Within hybrid DFT (HSE06), NaBiZr2O6 (R3) is found to have a calculated min. direct gap of 4.593 eV. Within DD-RSH-CAM, BaCaTe2 (P6_3/mmc) is found to have a calculated min. direct gap of 3.164 eV. Within DFT-PBEsol, CdIn4P4Se (R3m) is found to have an elastic tensor component C13 of 38.05 GPa, an elastic tensor component C33 of 116.3 GPa, an elastic tensor component C44 of 23.87 GPa, a Hill-averaged Poisson ratio of 0.307, a polycrystalline longitudinal sound velocity of 4.510 km s⁻¹ and a S-wave velocity of the polycrystalline material of 2.380 km s⁻¹. RbAgTiF6 (P312) was studied in hybrid DFT (HSE06), where its calculated band gap equals 4.94 eV. Within DFT-PBEsol, Ta2Ti2VN5 (P-6m2) is found to have a wavenumber of the lowest-lying optical phonon at the Brillouin zone centre (negative if imaginary) of 84.04 cm⁻¹, a ρ_ab (phonon-limited, 300 K) of 35.53 μΩ-cm, a 300 K lattice-scattering resistivity along c of 200.6 μΩ-cm, an electron-phonon coupling strength λ of 0.485 and an electronic mean free path at T = 300 K of 4.186 nm. Cd2SnGeAs4 (I-4) was studied in DFT-PBEsol (remark: without LO-TO splitting), where its highest phonon wavenumber at q = 0 (without LO–TO splitting) equals 249 cm⁻¹. ZnSbO2I (P21/m) was studied in DFT-PBEsol, where its formation energy per atom equals -1.18 eV per atom. Within OFR2, full-Heusler TiRu2Ge (+3.6% shear deformation between [110] and [001]) is found to have a D(E) averaged from about 0.2 eV below to about 0.2 eV above E_F of 0.056 states/eV per atom, an E(ε) − E(0) of 7.025 meV per atom and a σ_shear of 4.445 GPa.